Computed values

When rhombohedral Al2Ni7La3 [R-3m, #166] is calculated with DFT (r2SCAN), the DOS at the Fermi level is 0.54 per eV per atom.

When monoclinic Ga2PtNi [C2/m, #12] is calculated with DFT (r2SCAN), the DOS at the Fermi level is 0.40 per eV per atom.

When tetragonal CrCoGeO6 [P42nm, #102] is calculated with r²SCAN+U, the DOS at the Fermi level is 0.088 per eV per atom.

We ran r²SCAN+rVV10 on NaYbP2S6 [P-1] and found that its DOS at the Fermi level is 0.52 per eV per atom.

When Ir5CuGa4 [P4/mmm] is calculated with DFT (r2SCAN), the DOS at the Fermi level is 0.26 per eV per atom.

When cubic Co16Zr6Si7 [Fm-3m, #225] is calculated with DFT (r2SCAN), the DOS at the Fermi level is 0.43 per eV per atom.

We ran DFT (r2SCAN) on Fe4Al2C [I41/amd] and found that its DOS at the Fermi level is 0.29 per eV per atom.

We ran r²SCAN+rVV10 on orthorhombic BiSnInCa [Pmmm, #47] and found that its DOS at the Fermi level is 0.45 per eV per atom.

When tetragonal InRh4Ti5 [P4/mmm, #123] is calculated with DFT (r2SCAN), the DOS at the Fermi level is 0.79 per eV per atom.

We ran r²SCAN+rVV10 on monoclinic PtBa8N2 [C2/c, #15] and found that its DOS at the Fermi level is 0.54 per eV per atom.

We ran DFT (r2SCAN) on tetragonal Ga3Ag5Sr2 [P-4m2, #115] and found that its DOS at the Fermi level is 0.27 per eV per atom.

We ran DFT (r2SCAN) on tetragonal InMgYSr [P4mm, #99] and found that its DOS at the Fermi level is 0.51 per eV per atom.

We ran DFT (r2SCAN) on TiFe2Ni [P4/mmm] and found that its DOS at the Fermi level is 0.81 per eV per atom.

We ran DFT (r2SCAN) on cubic SnNi4Lu [F-43m, #216] and found that its DOS at the Fermi level is 0.69 per eV per atom.

When TbRuAsO [P4/nmm] is calculated with DFT (r2SCAN), the DOS at the Fermi level is 0.23 per eV per atom.

When monoclinic Y5GeSe5 [C2/m, #12] is calculated with r²SCAN+rVV10, the DOS at the Fermi level is 0.20 per eV per atom.

When tetragonal Bi5YLa4 [I4/m, #87] is calculated with r²SCAN+rVV10, the DOS at the Fermi level is 0.088 per eV per atom.

When Ca3Mg2Cu4 [C2/m] is calculated with DFT (r2SCAN), the DOS at the Fermi level is 0.51 per eV per atom.

When tetragonal Bi4Ti5 [I4/m, #87] is calculated with DFT (r2SCAN), the DOS at the Fermi level is 0.54 per eV per atom.

When orthorhombic AuCu14Mn [Amm2, #38] is calculated with DFT (r2SCAN), the DOS at the Fermi level is 0.30 per eV per atom.

When NiIrGe [Pnma] is calculated with DFT (r2SCAN), the DOS at the Fermi level is 0.61 per eV per atom.

We ran DFT (r2SCAN) on monoclinic IrRhSc4 [C2/c, #15] and found that its DOS at the Fermi level is 0.87 per eV per atom.

When BaYb2Sb2 [P-3m1] is calculated with r²SCAN+rVV10, the DOS at the Fermi level is 0.90 per eV per atom.

We ran DFT (r2SCAN) on tetragonal SnGaIn2Ag [P4/nmm, #129] and found that its DOS at the Fermi level is 0.40 per eV per atom.

When NbI5Br [Cm] is calculated with r²SCAN+rVV10, the DOS at the Fermi level is 0.079 per eV per atom.

We ran DFT (r2SCAN) on orthorhombic Pt2NiMg [Cmmm, #65] and found that its DOS at the Fermi level is 0.59 per eV per atom.

We ran DFT (r2SCAN) on cubic In2Sc6BO [Fm-3m, #225] and found that its DOS at the Fermi level is 0.40 per eV per atom.

We ran DFT (r2SCAN) on orthorhombic Sn4Ni4La3 [Immm, #71] and found that its DOS at the Fermi level is 0.74 per eV per atom.

We ran DFT (r2SCAN) on tetragonal Au2Cu4Pt [I4/mmm, #139] and found that its DOS at the Fermi level is 0.31 per eV per atom.

When Fe3RuRh12 [P4/mmm] is calculated with DFT (r2SCAN), the DOS at the Fermi level is 0.85 per eV per atom.

When ScNi3P2 [C2/m] is calculated with DFT (r2SCAN), the DOS at the Fermi level is 0.49 per eV per atom.

When Sr6In2O [Fm-3m] is calculated with DFT (r2SCAN), the DOS at the Fermi level is 0.70 per eV per atom.